Crystal	Space group	Functional	Remark	Result
Sr4Pd2Ag5	P2/m	r²SCAN	-	plasma frequency ωp 4.34 eV; square root of the mean-square Fermi velocity 7.04 ×10⁵ m/s; ρλ 19.2 ×10⁻¹⁶ Ω m²; minimum plasma frequency 3.87 eV; Drude plasma energy (maximum over directions) 4.67 eV; ρλ product along the best axis 16.3 ×10⁻¹⁶ Ω m²
DyAl2Si2	#164	r²SCAN	-	avg. Bader vol. (Dy) 17.5 Å3; avg. Bader vol. (Al) 8.2 Å3; avg. Bader vol. (Si) 32.8 Å3
CaLaPtGe2	#12	r²SCAN	-	density of states at the Fermi energy 0.43 per eV per atom
LaPtAl4	#63	r²SCAN	-	unscreened free-carrier plasma energy ħω_p 4.19 eV; lowest principal unscreened plasma frequency 2.96 eV; energy of the lowest plasmon mode 14.69 eV; −Re(ε)/Im(ε) at a wavelength of 633 nm 0.22; solar absorptivity of the opaque material 39 %; visible transmittance T_vis at a film thickness of 10 nm 22 %
K3MnO3	P21/c	r²SCAN+U	-	band-gap shift per unit pressure 55.1 meV/GPa; computed bandgap volume deformation potential αV -2.33 eV; computed slope of the minimum direct gap vs. ln(V/V0) -2.47 eV; d ln μ/d ln V of the magnetic moment μ 0.11; bulk modulus 42.3 GPa
Ca2TlN	#63	r²SCAN	-	mean Bader charge on calcium atoms 1.38 e; mean Bader charge on thallium atoms -0.74 e; mean Bader charge on nitrogen atoms -2.01 e
Mg2Ag6Ga	#136	r²SCAN	-	plasma frequency ωp 6.24 eV; square root of the mean-square Fermi velocity 10.2 ×10⁵ m/s; ρλ 13.8 ×10⁻¹⁶ Ω m²; minimum plasma frequency 5.82 eV; Drude plasma energy (maximum over directions) 7.01 eV; ρλ product along the best axis 10.8 ×10⁻¹⁶ Ω m²
C17H16N2O4	#2	r²SCAN+rVV10	-	energy above the convex hull 221 meV/atom; crystal binding energy relative to isolated atoms 5.06 eV/atom; crystallographic density Dx 1.44 g/cc
BaPm2PtO5	P4/mbm	r²SCAN	-	distance between the nearest platinum and oxygen atoms 2.01 angstrom; distance between the nearest promethium and oxygen atoms 2.30 angstrom; distance between the nearest barium and oxygen atoms 2.96 angstrom
Pd5PtCu4	P4/mmm	r²SCAN	-	ρλ product along the least favorable axis 15.5 ×10⁻¹⁶ Ω m²
Rb3CeHo3Se8	#166	r²SCAN+rVV10	4f levels left out	energy above the convex hull 24 meV/atom; crystallographic density Dx 5.31 g/cc
FrPt2S3	#166	r²SCAN+rVV10 shifted to the HSE06 gap	-	computed absorption onset energy minus bandgap 0.04 eV; energy at which direct absorption first reaches 10 per micrometre 2.52 eV; α at 589 nm (direct transitions only) 0.00 per μm; theoretical maximum power conversion efficiency of a 0.5 μm thick solar cell from direct absorption 17.2 %
La2RuIn	Cmcm	r²SCAN	-	C_abs/V of a small sphere in water (400–700 nm) 15 μm²/μm³; C_abs/V of a small sphere in water (700–1350 nm) 5.5 μm²/μm³
Sc5HfIn4	#123	r²SCAN	-	orbital-resolved DOS at EF for Sc 3d (eV⁻¹ per Sc atom) 0.74; orbital-resolved DOS at EF for Hf 5d (eV⁻¹ per Hf atom) 0.77; orbital-resolved DOS at EF for In 5s (eV⁻¹ per In atom) 0.022; orbital-resolved DOS at EF for In 5p (eV⁻¹ per In atom) 0.15
Ag2MnCr2S6	#12	r²SCAN	-	electron DOS mass mde 3.1 m_e; NC (300 K) 1.3e+20 cm^-3; separation between the lowest conduction band and the next one of the same spin 0.16 eV; valence-band hole effective mass 2.4 m_e; mh* (DOS) 2.8 m_e; Nv at 300 K 1.2e+20 cm^-3
La3Pd4Ga2	#12	r²SCAN	-	optical reflectivity R at 450 nm 44 %; optical reflectivity R at 550 nm 46 %; optical reflectivity R at 633 nm 53 %; optical reflectivity R at 650 nm 55 %